formula & symmetry & system & theory & remark & result \\
\hline
HfZr3V3N7 & No. 160 & - & SG4 & - & density of states within about 0.4 eV of the Fermi level 0.562 states/eV per atom \\
rock-salt HfN & Fm-3m & - & rev-vdW-DF2 & - & density of states within about 0.4 eV of the Fermi level 0.280 states/eV per atom \\
(100) WPt2Ni2 surface & No. 12 & 9.0 Å film & HSE & - & calculated band gap 0.00 eV \\
(11-20) Sc2In2S surface & No. 166 & 3.5 Å film & LDA & doubtful: it includes the strain energy of another functional's geometry & surface energy 1.00 J/m2 \\